Computed values

Compound, Space group, System, Theory, Formation enthalpy [eV]
Mo₃N₂, "C2/m, #12", "neutral missing N atom (V_N), N-rich", r2SCAN, 1.1
Hf₃MnFe₈, "P3m1, #156", "neutral missing Fe atom (V_Fe), Fe-rich", r2SCAN, 2.3
Ba4HfTi3O12, I4mm, "neutral O vacancy, O-rich", r2SCAN, 5.3
BaSr₂MgSi₂O₈, "P3̄m1, #164", "neutral missing Si atom (V_Si), Si-rich", r2SCAN, 13.5
LiMn3O6, Cm, "neutral O vacancy, O-rich", r2SCAN, 2.8
MgIr2Si, P4/mmm, "neutral Mg vacancy, Mg-rich", r2SCAN, 2.5
LiTiVO₄, "P4₃22, #95", "neutral missing Ti atom (Va_Ti), Ti-rich", r2SCAN+U, 6.2
LiBiSiO₄, "Pnma, #62", "neutral missing Si atom (V_Si), Si-rich", r2SCAN, 10.8
In₃GaO₆, "Ia3̄, #206", "neutral missing O atom (V_O), O-rich", r2SCAN, 4.2